Simulation summary

H-passivated InN(0001) (2×2) surface with N adatoms, reaction InCH3(g) → InCH3* (adsorption of a growth species), 1.30 nm² cell; HSE06-D3(BJ)//r2SCAN+rVV10 (remark: not checked against measurements; a bond of the slab itself opens); energy of adsorption (negative when energetically favourable): -2.25 eV